Computed values

| Crystal | System | Method | Remark | n(gauche) for the tail bonds [per cell] | Average number of bonds to the surface [per molecule] | Bond length ⟨r(S_mol–Zr_surf)⟩ [Å] |
|---|---|---|---|---|---|---|
| clean (-111) surface of monoclinic ZrO2 | ordered monolayer of the thiol C11H25NS (R-SH → RS* + H*, R = 11-aminoundecyl, H* on a surface anion), surface density 4.51 molecules per nm², 2 in each cell | rev-vdW-DF2 | protons moved, so the layer isn't quite the equation's product | 0 | 1 | 2.78 |